## a-InGaZnO4 cooled at a rate of 3 × 10¹² K/s, Zn atom (bonded to 4 O; 3.45 Å from the defect) at an O vacancy with one H 2.1 Å away (charge -1; as H on metal; the missing O was bonded to 2 In, 1 Ga and 1 Zn; the metals nearest to the vacant site are In at 1.3 Å, In at 2.1 Å, Ga at 2.3 Å, Zn at 2.7 Å and Ga at 3.4 Å)
r2SCAN results
remark: such values missed their lab check; a learned potential made the glass; metals trap two of the electrons, and in HSE06 such forms are almost never as stable as charge +1
⁶⁷Zn C_Q: 26.0 MHz
EFG tensor asymmetry: 0.68

## amorphous InGaZnO_x (In/Ga/Zn molar ratio 1/3/6), Zn atom (bonded to 4 O; 3.88 Å from the defect) at interstitial H (charge +1; as a hydroxyl; nearest metals Ga at 2.2 Å, Zn at 2.3 Å, Zn at 2.3 Å, Zn at 2.7 Å and Zn at 2.8 Å)
HSE06 on r²SCAN geometries results
remark: such values missed their lab check; a learned potential made the glass; includes a lasting rearrangement of the glass
⁶⁷Zn C_Q: 40.0 MHz

## amorphous oxide of Ga and Zn in the atomic ratio 1:2, Zn atom (bonded to 4 O; 3.92 Å from the defect) at an O vacancy with one H 4.0 Å away (charge -1; as H on metal; the missing O was bonded to 1 Ga and 2 Zn; the metals nearest to the vacant site are Zn at 1.4 Å, Zn at 1.7 Å, Ga at 2.1 Å, Ga at 3.1 Å and Zn at 3.2 Å)
LAK on r²SCAN geometries results
remark: such values missed their lab check; a learned potential made the glass; metals trap two of the electrons, and in HSE06 such forms are almost never as stable as charge +1; the sign means little, as η is near 1
⁶⁷Zn C_Q: 20.0 MHz

## amorphous InGaZnO_x (In/Ga/Zn molar ratio 5/1/6), Zn atom (bonded to 4 O; 3.17 Å from the defect) at interstitial H (charge -1; as H on metal; nearest metals In at 1.9 Å, In at 2.1 Å, Zn at 2.7 Å, Zn at 2.9 Å and In at 3.1 Å)
LAK on r²SCAN geometries results
remark: such values missed their lab check; a learned potential made the glass; usually not the lowest form at this charge
⁶⁷Zn C_Q: 19.3 MHz